Calculated properties

r2SCAN+rVV10 predicts that the etch step (*O)2SiF2 + CH3F(g) → (*O)SiF3 + *OCH3 (CH3F breaking the Si-O back bond) on F-terminated α-quartz SiO$_2$(0001) (9.7 F/nm²) (1.44 nm² cell) (remark: not checked against measurements) has an adsorption energy E$_{ads}$ before reaction (negative = exothermic) of -0.25 eV, a relative energy of the product (separated reactants = 0) of 0.36 eV and a ΔE$_{rxn}$ (separated reactants → product, best site found) of 0.29 eV.

r2SCAN on r2SCAN+rVV10 geometries gives a Si atom (in H2ISi; bonded to 2 H and I, and to Si of the surface) of reacted SiH2I2 (split into H2ISi (on Si) and I (on Si)) on bare Si(100), with buckled dimers (p(2×2)) (coverage 0.85 per nm²) (remark: other products may be lower) a Si Bader charge (ground state) of 1.52 e.